DFT results

Calculations on TmFe6Ga6 (space group Immm) with DFT (r2SCAN) yield an elastic modulus c44 of 51.0 GPa, an elastic modulus c55 of 78.8 GPa and an elastic modulus c66 of 56.9 GPa. Calculations on CuNaAsO4 (space group P2_1/c) with DFT (r2SCAN) yield an elastic modulus c11 of 110 GPa, an elastic modulus c12 of 50.0 GPa, an elastic modulus c13 of 44.8 GPa, an elastic modulus c22 of 187 GPa, an elastic modulus c23 of 92.6 GPa and an elastic modulus c33 of 171 GPa. Calculations on AuCuCa2 (space group Amm2) with DFT (r2SCAN) yield an elastic modulus c11 of 75.8 GPa, an elastic modulus c12 of 36.6 GPa, an elastic modulus c13 of 37.0 GPa, an elastic modulus c22 of 60.4 GPa, an elastic modulus c23 of 33.8 GPa and an elastic modulus c33 of 72.8 GPa. With r2SCAN+rVV10, we obtain for C13H14AgClN2O4S2 (space group P-1) an elastic modulus c45 of -0.9 GPa, an elastic modulus c46 of -2.2 GPa and an elastic modulus c56 of 2.3 GPa. With DFT (r2SCAN), we obtain for ZnIr5Ta4 (space group P4/mmm) an elastic modulus c11 of 390 GPa, an elastic modulus c12 of 198 GPa, an elastic modulus c13 of 218 GPa, an elastic modulus c33 of 400 GPa, an elastic modulus c44 of 136 GPa and an elastic modulus c66 of 72.2 GPa. Calculations on Rh5CoSc6 (space group Cmmm) with DFT (r2SCAN) yield an elastic modulus c44 of 59.3 GPa, an elastic modulus c55 of 59.3 GPa and an elastic modulus c66 of 74.0 GPa. With DFT (r2SCAN), we obtain for LaYSi (space group I4/mmm) an elastic modulus c11 of 100 GPa, an elastic modulus c12 of 33.1 GPa, an elastic modulus c13 of 32.0 GPa, an elastic modulus c33 of 127 GPa, an elastic modulus c44 of 28.8 GPa and an elastic modulus c66 of 48.8 GPa. With DFT (r2SCAN), we obtain for Ga5Ru6Nb (space group Cmmm) an elastic modulus c44 of 120 GPa, an elastic modulus c55 of 110 GPa and an elastic modulus c66 of 92.5 GPa. With DFT (r2SCAN), we obtain for Zn4Ca3Ge4 (space group Immm) an elastic modulus c11 of 100 GPa, an elastic modulus c12 of 25.1 GPa, an elastic modulus c13 of 27.0 GPa, an elastic modulus c22 of 150 GPa, an elastic modulus c23 of 37.5 GPa and an elastic modulus c33 of 156 GPa. Calculations on HfZrO4 (hafnium zirconate) (space group I4_1md) with DFT (r2SCAN) yield an elastic modulus c11 of 442 GPa, an elastic modulus c12 of 22.4 GPa, an elastic modulus c13 of 152 GPa, an elastic modulus c33 of 476 GPa, an elastic modulus c44 of 104 GPa and an elastic modulus c66 of 39.8 GPa. With DFT (r2SCAN), we obtain for Fe2Zr3Si4 (space group C2/m) an elastic modulus c46 of 0.7 GPa. With DFT (r2SCAN), we obtain for Al2CuLa3O9 (space group P-3m1) an elastic modulus c11 of 380 GPa, an elastic modulus c12 of 119 GPa, an elastic modulus c13 of 111 GPa, an elastic modulus c33 of 387 GPa, an elastic modulus c44 of 123 GPa and an elastic modulus c14 of 10.1 GPa. With r2SCAN+rVV10, we obtain for CuGa2Te4 (space group I-42m) an elastic modulus c11 of 55.0 GPa, an elastic modulus c12 of 35.7 GPa, an elastic modulus c13 of 29.1 GPa, an elastic modulus c33 of 53.6 GPa, an elastic modulus c44 of 24.2 GPa and an elastic modulus c66 of 19.1 GPa. Calculations on GaCuIrSr (space group R3m) with DFT (r2SCAN) yield an elastic modulus c11 of 163 GPa, an elastic modulus c12 of 94.3 GPa, an elastic modulus c13 of 25.9 GPa, an elastic modulus c33 of 107 GPa, an elastic modulus c44 of 14.3 GPa and an elastic modulus c14 of 0.6 GPa. With r2SCAN+U, we obtain for SrCaFeP2O8 (space group P-1) an elastic modulus c11 of 122 GPa, an elastic modulus c12 of 53.3 GPa, an elastic modulus c13 of 62.6 GPa, an elastic modulus c22 of 156 GPa, an elastic modulus c23 of 55.6 GPa and an elastic modulus c33 of 145 GPa. Calculations on VNbGeC (space group P-3m1) with DFT (r2SCAN) yield an elastic modulus c11 of 292 GPa, an elastic modulus c12 of 135 GPa, an elastic modulus c13 of 151 GPa, an elastic modulus c33 of 291 GPa, an elastic modulus c44 of 159 GPa and an elastic modulus c14 of -11.4 GPa.